Q: What does LAK ΔSCF on r²SCAN geometries give for an In atom (with a share of the trapped electrons; neighbours O at 2.10, 2.14, 2.16 and 2.55 Å; nearest metal Ga at 2.70 Å; 3.01 Å from the defect) at interstitial H (charge -1; as a hydroxyl; nearest metals Zn at 2.4 Å, Zn at 2.4 Å, Ga at 2.7 Å, In at 3.0 Å and Zn at 3.4 Å) in low-density non-crystalline InGaZnO₄ (mass density 5.24 g/cm³) (remark: not checked against measurements; a learned potential made the glass; metals trap two of the electrons, and in HSE06 such forms are almost never as stable as charge +1; includes a lasting rearrangement of the glass; without the cell's charged background, about 0.2 eV higher per unit of positive charge)?
A: The ΔBE(In 3d) relative to the In mean in the defect-free film is -0.84 eV.